a-GeSe2, reaction Se-Se + CH3OH → Se-OCH3 + H-Se of one molecule with one Se-Se bond, at one 2.34 Å bond picked as typical, with the attacked Se bonded to 1 Se and 1 Ge, and the leaving Se to 1 Se and 1 Ge at an angle of 98° to the bond / r2SCAN+rVV10 (remark: a learned potential made the glass; counted from a lower form of the glass) / ZPE(pre-reaction complex) − ZPE(free molecule) − ZPE(empty glass): 0.04 eV / ZPE correction to the reaction energy (from the gas-phase molecule and pristine glass): -0.06 eV
amorphous HfSiO4, reaction Si-O + CH3OH → Si-OCH3 + H-O of one molecule with one Si-O bond, at one 1.62 Å bond picked as typical, with the attacked Si bonded to 4 O, and the leaving O to 2 Si at an angle of 133° to the bond / r2SCAN+rVV10 (remark: a learned potential made the glass) / ZPE(pre-reaction complex) − ZPE(free molecule) − ZPE(empty glass): 0.17 eV / zero-point energy (ZPE) contribution to the transition state energy, referenced to the isolated molecule and the empty glass: 0.03 eV
borosilicate glass with a 4:15 molar ratio of boron to silicon (model composition Si30B8O72), reaction Si-O + HCl → Si-Cl + H-O of one molecule with one Si-O bond, at one 1.62 Å bond picked for a low transition state, with the attacked Si bonded to 4 O, and the leaving O to 1 B and 1 Si at an angle of 136° to the bond / r2SCAN+rVV10 (remark: the glass is a bond-switching model) / ZPE(pre-reaction complex) − ZPE(free molecule) − ZPE(empty glass): 0.05 eV / ZPE correction to the reaction energy (from the gas-phase molecule and pristine glass): 0.15 eV
borophosphosilicate glass with three B and two P to 14 Si (modelled as Si28B6P4O75), reaction P=O + HCl → P(Cl)-OH of one molecule with one P=O bond, at one 1.45 Å bond picked as typical, with the attacked P bonded to O at 1.45, O at 1.56, O at 1.56 and O at 1.58 Å, and the double bond's O to 1 P / r2SCAN+rVV10 (remark: the glass is a bond-switching model; includes a lasting rearrangement of the glass) / ZPE(pre-reaction complex) − ZPE(free molecule) − ZPE(empty glass): 0.05 eV / ZPE correction to the reaction energy (from the gas-phase molecule and pristine glass): 0.15 eV
low-density a-SiO2, reaction Si-O + HCl → Si-Cl + H-O of one molecule with one Si-O bond, at one 1.62 Å bond picked for a low transition state, with the attacked Si bonded to 4 O, and the leaving O to 2 Si at an angle of 129° to the bond / r2SCAN+rVV10 (remark: the glass is a bond-switching model) / ZPE(pre-reaction complex) − ZPE(free molecule) − ZPE(empty glass): 0.04 eV
silicon-rich hydrogenated amorphous silicon nitride (SiN:H) with 13% H (modelled as Si52N56H16), reaction Si-Si + HCl → Si-Cl + H-Si of one molecule with one Si-Si bond, at one 2.41 Å bond picked as typical, with the attacked Si bonded to 1 H, 2 N and 1 Si, and the leaving Si to 3 N and 1 Si at angles of 107°, 110° and 111° to the bond / r2SCAN+rVV10 (remark: the glass is a bond-switching model) / ZPE(pre-reaction complex) − ZPE(free molecule) − ZPE(empty glass): 0.06 eV / ZPE correction to the reaction energy (from the gas-phase molecule and pristine glass): 0.12 eV
amorphous WO3, reaction W-O + HCl → W-Cl + H-O of one molecule with one W-O bond, at one 1.81 Å bond picked as typical, with the attacked W bonded to 4 O, and the leaving O to 2 W at an angle of 124° to the bond / r2SCAN+rVV10 (remark: a learned potential made the glass; its cells are open ones, with large voids) / ZPE(pre-reaction complex) − ZPE(free molecule) − ZPE(empty glass): 0.05 eV
a-GeSe, reaction Ge-Se + H2 → Ge-H + H-Se of one molecule with one Ge-Se bond, at one 2.4 Å bond picked as typical, with the attacked Ge bonded to 2 Se and 2 Ge, and the leaving Se to 2 Ge at an angle of 96° to the bond / r2SCAN+rVV10 (remark: a learned potential made the glass) / ZPE(pre-reaction complex) − ZPE(free molecule) − ZPE(empty glass): 0.08 eV / zero-point energy (ZPE) contribution to the transition state energy, referenced to the isolated molecule and the empty glass: 0.03 eV / ZPE correction to the reaction energy (from the gas-phase molecule and pristine glass): 0.10 eV